Computed values

- Zn$_{2}$C$_{3}$ (C2/m): r2SCAN average distance between Zn and its 6 nearest neighbours 2.300 angstrom
- MnPtNi$_{6}$ (P4/mmm), superlattice period 2 + 2: PBEsol mean density of states in a window of roughly ±0.4 eV centred on E$_{F}$ 1.345 states/eV per atom, spin polarization near the Fermi level -20.29 %, maximum local spin moment 3.149 Bohr magnetons, M$_{orb}$ for the most magnetic atomic species 0.009 Bohr magnetons